Computed values

At the GGA-PBEsol level, randomly placed Al vacancies in ScAl (Pm-3m) (6.1 per 100 lattice sites, or 12% of the Al sites) shows a theoretical density of 3.08 g/cm^3 and a volumetric strain with respect to the ideal crystal with an equal number of sites (error bar of at least 0.5 percentage points) of -1.7 %.
At the LAK on r2SCAN geometries level, an O atom (bonded to 1 In and 3 Zn; 3.85 Å from the defect) at interstitial H (charge +1; as a hydroxyl; nearest metals Ga at 2.4 Å, Ga at 2.5 Å, In at 2.7 Å, Ga at 2.8 Å and In at 3.5 Å) in a-InGaZnO4 at a low density of 5.53 g/cm³ (remark: such values missed their lab check; a learned potential made the glass) shows a ¹⁷O quadrupolar coupling constant C_Q of -2.18 MHz.
According to one-shot HSE06 on r2SCAN+rVV10 orbitals and geometries, a freestanding HfO2 membrane with (011) faces and 8 cation layers, derived from the monoclinic P21/c polymorph (surface oxygen replaced by chlorine (2 Cl per O), 1 O exchanged per side per 37 Å²) (remark: not checked against measurements; the k-mesh can miss a band edge) has an IP (average of both sides) of 9.26 eV, an electron affinity averaged over both surfaces of 3.62 eV and a calculated band gap Eg (counting any surface states) of 5.64 eV.
According to transition-state theory on ωB97M-V//r2SCAN+rVV10, the reaction O-H* + LaCp3 → O-La(C5H5)2* + CpH (LaCp3 = tris(cyclopentadienyl)lanthanum) on a-SiO2 slab with 4.1 surface OH per nm² (10 Pa gas pressure, 1.45 nm² cell) (remark: r2SCAN+rVV10 missed its lab check on sticking probabilities; one patch of a glass that a learned potential made; the slab has a lower form) has a log10(r_net / s⁻¹) per site at 150 °C, competing reactions neglected of 4.0, a log10(r_net / s⁻¹) per site at 250 °C, competing reactions neglected of 4.1, a log10(r_net / s⁻¹) per site at 350 °C, competing reactions neglected of 4.0 and a log10(r_net / s⁻¹) per site at 450 °C, competing reactions neglected of 3.8.